{"formula": "V_O defect in the interface region of a-HfO2 on a-InGaZn4O7", "case": "5.1 Å into the amorphous InGaZn4O7 from interface 2, at a site bonded to 2 Ga + 2 Zn", "xc": "r2SCAN meta-GGA", "remark": "one site in one model; one charge is only metastable; the glass itself may hold the carrier; the defect moves or rebonds away from this site; a lower structure may be missing; the same calculation in HSE06 missed its lab check", "(+2/0) charge transition level above the VBM of amorphous InGaZn4O7 [eV]": 2.06}
{"formula": "V_O defect in the interface region of a-Al2O3 on a-InGaZn4O7", "case": "3.9 Å into the amorphous Al2O3 from interface 2, at a site bonded to 4 Al", "xc": "HSE06 hybrid DFT", "remark": "one site in one model; one charge is only metastable; this method missed its lab check", "(+1/0) charge transition level above the VBM of amorphous InGaZn4O7 [eV]": 3.54, "conduction band minimum of amorphous InGaZn4O7 minus the (+1/0) charge transition level [eV]": -1.06, "(+1/0) charge transition level above the VBM of amorphous Al2O3 [eV]": 3.42, "conduction band minimum of amorphous Al2O3 minus the (+1/0) charge transition level [eV]": 2.02}